Computed values

Calculations on monoclinic HgPbS2 (Cm) with DFT (PBEsol) yield a lowest optical phonon at the zone centre (negative if imaginary) of 19.58 cm⁻¹.
With PET-MAD-S 1.6 (machine-learned potential), we obtain for triclinic B6N2P2SbAs (P1) a lowest optical phonon at the zone centre (negative if imaginary) of 166.9 cm⁻¹.
Calculations on monoclinic Zr3S3SeTe2 (Cm) (+3% (001) biaxial strain, out-of-plane dimension fixed) with rVV10 yield a lowest optical phonon at the zone centre (negative if imaginary) of 33.24 cm⁻¹.
With DFT (r2SCAN), we obtain for orthorhombic Ba4SSe3 (Cmmm) a lowest optical phonon at the zone centre (negative if imaginary) of 56.45 cm⁻¹, a mean electronic relative permittivity of 4.664 and a long-wavelength refractive index (mean over directions) of 2.160.
With DFT (PBEsol), we obtain for tetragonal Ti2V2Ir (I4/mmm) a lowest optical phonon at the zone centre (negative if imaginary) of 128.5 cm⁻¹, a resistivity from phonons at 300 K (in the basal plane) of 24.56 μΩ cm, a resistivity from phonons at 300 K (along c) of 86.35 μΩ cm, an electron-phonon coupling constant λ of 0.602 and an electrons' mean free path at 300 K of 3.153 nm.
With EAM (force field), we obtain for tetragonal WPd3 (I4/mmm) (+2% [110] uniaxial strain) a lowest optical phonon at the zone centre (negative if imaginary) of 114.3 cm⁻¹.
With SOGGA11, we obtain for tetragonal Zr2As (I4/mmm) (at 4 GPa) a lowest optical phonon at the zone centre (negative if imaginary) of 92.65 cm⁻¹.
Calculations on monoclinic AlGaTe3 (Cc) ((100) in-plane biaxial strain of -2%) with HSE12s yield a lowest optical phonon at the zone centre (negative if imaginary) of 38.86 cm⁻¹.